Formula	Case	Method	Remark	Electron affinity [eV]
In6TeS2Se3	2D form, biaxial in-plane strain ε = +2.4%	PBE	doubtful	4.7
PbSnO2 (lead tin oxide)	2D form, uniaxial strain εyy = +1%, y in-plane and ⊥ shortest lattice vector	LDA	-	2.5
Sb2SSeI2	2D form, biaxial in-plane strain ε = -1.5%	PBE+D3	-	4.3
BiSbSeTe2	2D form, biaxial in-plane strain ε = +2%	SCAN	-	4.8
antimony triselenide (Sb2Se3)	2D form	HSE06@PBE	-	4.8
BiSb3Se3Te3	2D form, uniaxial strain εyy = +2%, y in-plane and ⊥ shortest lattice vector	LDA	doubtful	5.1
HfSSe	2D form	HSEsol	-	4.9
AsSbSTe2	2D form, biaxial in-plane strain ε = +2%	PBE	-	4.5
Ta2MoS5Se	2D form	WC	doubtful	5.7
Zn2NBr	2D form, biaxial in-plane strain ε = +2%	PBEsol+SOC	-	3.9
ordered In0.5Ga0.5Se	2D form	PBEsol	doubtful	4.2
HfS2	sheet, +1% uniaxial strain along a shortest lattice vector	PBEsol	-	5.2
arsenic selenide (As2Se3)	2D form	PBEsol	-	4.4
ZrSn2S6 (zirconium tin sulfide)	2D form	PBEsol	-	5.8
thallium(I) oxide (Tl2O)	2D form, biaxial in-plane strain ε = +3%	PBE+SOC	-	3.4
BiGe2SbS5	2D form, in the InGe2SbS5 lattice	SCAN	doubtful	4.7
tungsten diselenide (WSe2)	2D form	r²SCAN	-	3.7
bismuth(III) sulfide (Bi2S3)	2D form, in the Bi2Se3 lattice	r²SCAN	-	5.6
ordered Sb2S1.5Se0.5Te	2D form, uniaxial strain of +4% parallel to the shortest primitive vector	HSE06	doubtful	4.7
Re3Te2Se2Br	2D form, biaxial in-plane strain ε = +1%	PBE	-	5.0
BiSbSe2Te	2D form	PBEsol	-	4.8
ordered AgGaSe0.5S0.5Te	2D form, in the In2Ga2SeSTe2 lattice	PBEsol+D3(BJ)	-	3.7
Ge2PBr	sheet, -2.4% uniaxial strain along a shortest lattice vector	LDA	-	4.7
ordered AlSe0.5S0.5	2D form	HSE06@PBE	doubtful	3.7